DFT results

Compound, Symmetry, System, Method, Remark, Result
"Si2N2O (amorphous, surface groups per nm²: 1.7 NH2, 3.4 OH, 3.4 NH)", -, "etch step (*N)(*O)2Si(NH2) + HF(g) + H2O(g) → (*N)(*O)2SiF + H2O(g) + NH3(g) (HF replacing NH2, with H2O as the proton's relay), 1.18 nm² slab cell, reaction at the Si with starting bonds of 1.63 and 1.64 Å to O and 1.71 and 1.72 Å to N, of which the 1.71 Å one is cleaved", r2SCAN+rVV10, "its edge-sharing tetrahedra may be unusually reactive; one patch of a glass that a learned potential made; one site of one small amorphous model; the surface is metastable, as it has a lower form", interatomic distance between the newly bonded Si and F atoms in the product 1.59 angstrom
C, "Fd-3m, cubic", O at an interstitial site (O_i), r²SCAN, -, "net atomic charge of O from Bader analysis, defect charge state 0 -1.38 e"
RP-structured Ca3Ti2O7, -, "stress-free, space group Cmc21, the ideal Ruddlesden-Popper cell's axes a ≤ b, single domain at 0 K and fixed strain", r2SCAN+rVV10 with PBEsol's Born charges and ε∞, "this method missed its lab check; the cell is polar, so this may be a frozen ferroelectric's response", "b-axis large-signal dielectric constant κ for a ±1 MV/cm field swing 94.3; ΔP_b at 1 MV/cm (stiffer polarity) 6.60 μC/cm²; W_st (1 MV/cm, E ∥ b, stiffer sense) 3.04 J/cm³; field-induced polarization at 1 MV/cm along b in the softer sense 9.92 μC/cm²; energy storage density at 1 MV/cm along b, in the softer direction 5.13 J/cm³"
clean Cu2O(111) surface, -, "ordered monolayer of the phosphonic acid C10H6F17O3P (R-PO(OH)2 → RPO3H* + H*, R = 1H,1H,2H,2H-perfluorodecyl, H* on a surface anion), molecular coverage 1.61 nm⁻², 1 per periodic cell", BEEF-vdW on rev-vdW-DF2 geometries, "this kind of calculation missed its lab check; such changes were mostly too negative; a non-stoichiometric surface may be more stable; protons moved, so the layer isn't quite the equation's product; includes a rearrangement of the surface", "vacuum level shift ΔE_vac on coating, excluding band bending -1.13 eV"
"hydroxylated monoclinic ZrO2(-111), with 4.5 bridging OH per nm²", -, "band of the rock of CH3 bonded to Si (mixed with the antisymmetric Si-C stretch of CH3 bonded to Si; the 3rd highest in wavenumber of 3 such; 2 modes per cell) at the reacting site after the step O-H* + SiMe3(NMe2) → O-SiMe3* + HNMe2, 1.3 nm² cell", r2SCAN+rVV10, the product may have lower forms, contribution of the assigned motion to the band 75 %
a-InGaZnO4 (cooling rate 3 K/ps), -, "O atom (bonded to 1 In and 2 Zn; 2.26 Å from the defect) at an O vacancy (charge +2; the missing O was bonded to 1 In, 1 Ga and 2 Zn; nearest metals Zn at 2.1 Å, In at 2.2 Å, Zn at 2.3 Å, Ga at 2.6 Å and Ga at 3.6 Å)", HSE06 on r2SCAN geometries, such values missed their lab check; a learned potential made the glass; includes a lasting rearrangement of the glass, ¹⁷O quadrupolar coupling constant C_Q 5.15 MHz
wurtzite GaN, -, "Sn diffusing interstitially, path: the lowest for long-range travel within one plane, charge +2", r²SCAN, a rival form or path lies close; not checked against measurements, "migration barrier at a hydrostatic volumetric strain of -1.5% 1.269 eV; migration barrier at a hydrostatic volumetric strain of +1.5% 1.282 eV; hopping barrier for (001) biaxial strain of -2% 1.563 eV; hopping barrier for (001) biaxial strain of +2% 1.101 eV; activation energy for migration in the most favorable orientation, uniaxially stressed along [100] to -1% strain 1.294 eV; activation energy for migration in the most favorable orientation, uniaxially stressed along [100] to +1% strain 1.215 eV"
thermally activated atomic layer deposition of Al3Ti on the Al termination of Al3Ti(110) by alternating exposure to Ti[CH3CH(CH3)O]4 and then Al(C2H5)3, -, "doses: 10 Pa for 2 s then 100 Pa for 10 s, with 5 s purges", a mean-field microkinetic model on RPBE//rev-vdW-DF2 (worse than guessing on published processes), "this model missed its lab check; the model has no sink for the precursor's carbon, so any that stays limits growth; saturation is unsure, as dense layers rebuild the surface; no growth of Al3Ti; that may be false, as this functional puts deposition too far uphill; not yet steady", net areal density of Al atoms added per cycle at 300 °C 0.035 atoms/nm²; net areal density of Ti atoms added per cycle at 300 °C 0.00 atoms/nm²
theta-Al2O3, -, "O vacancy (VO), +1 charge state, spin-1/2, at the O site with 3 Al neighbors at an average distance of 1.83 Å, near-Cs symmetry", PBEsol on HSE06 geometries, this charge is never the stable one, sum of Al atomic spin populations 0.67 electrons; sum of O atomic spin populations 0.33 electrons
amorphous HfO2 surface with an OH density of 6.7 nm⁻², -, "reaction O-H* + WF6 → O-WF5* + HF, 1.19 nm² supercell, gas pressure 10 Pa", transition-state theory on r2SCAN+rVV10, not checked against measurements; one patch of a glass that a learned potential made, Arrhenius activation energy for desorption of the gaseous product at 250 °C 0.69 eV; log10 of the prefactor of desorption of the gaseous product in s⁻¹ at 250 °C 16.2; log10(k_des/s⁻¹) of the gaseous product at 250 °C 9.5
ZrHfO4, "Pc, monoclinic", "Al–vacancy defect pair (AlZr–VO), chemically ordered alloy, most stable configuration at every charge state", DD-r2SCAN, not checked against measurements, relaxation volume in charge state 0 -7.5 Å^3
bare RuAl(110), -, "Cl atom (bonded to Al and 2 Ru of the surface) of reacted AlMeCl2 (split into CH3AlCl (on Ru) and Cl (on Al and Ru)), coverage 1.00 per nm²", r2SCAN+rVV10, other products may be lower, distance from adsorbate Cl to the bonded surface Al atom 2.43 angstrom; distance from Cl to the nearest surface Ru atom 2.48 angstrom; Cl-Ru bond length to surface (max) 2.50 angstrom; vertical distance above the highest heavy atom of the adsorbate-free surface 1.9 angstrom
"model native oxide of Mo: a-MoO3, 4.1 OH nm⁻²", -, "reaction O-H* + Hf(NMe2)4 → O-Hf(NMe2)3* + HNMe2 (Hf(NMe2)4 = tetrakis(dimethylamido)hafnium) at a full inhibitor layer of acetic acid (bound by AcOH + OH* → C2H3O2* + H2O; 4.1 per nm²), less one molecule per cell,, lateral cell area: 1.46 nm²", optB88-vdW//r2SCAN+rVV10, "not checked against measurements; a structure isn't fully relaxed; from a constrained structure, not a true saddle; its electronic state is in doubt; one patch of a glass that a learned potential made; the reference layer relaxed to a lower form; the true top may be higher", transition-state energy relative to the adsorbed state 0.14 eV
bare W(110), -, "inhibitor layer of (dimethylamino)trimethylsilane (bound by SiMe3(NMe2) → SiC5H14N* + ½ H2), 1.48 nm² cell", optB88-vdW//r2SCAN+rVV10, r2SCAN+rVV10 missed its lab check on layers' densities and losses; its electronic state is in doubt, "ΔE per molecule added, θ = 2 → 2.7 nm⁻² -0.10 eV"
half-slipped configuration for 1/6[11-2] slip on (111) in a random fcc Cu0.833Zn0.167 alloy, -, no segregation, PBEsol on r2SCAN geometries, not checked against measurements, GSFE 156 mJ/m²
AlAs, "F-43m, cubic", "1/2[1-10](111) slip, on the shuffle plane, slip plane stretched equibiaxially by 2%", HSE06 on r2SCAN geometries, not checked against measurements, unstable stacking fault energy γ_usf with relaxation only normal to the slip plane 1301 mJ/m²